First-principles data

3C-SiC in F-43m, Ni on Si's site, 3C polytype, charge 0, spin 1, about Cs symmetry, nucleus: C with 4 Si at 1.88 to 1.89 Å, 4.76 Å from the atom with the most spin, mean of 2 alike
functional: PBEsol on HSE06 geometries
¹³C Fermi contact term a: 6.24 MHz
dipolar part of the ¹³C hyperfine interaction, (A∥ − A_iso)/2: 1.21 MHz
local spin population from Voronoi analysis: 0.022 electrons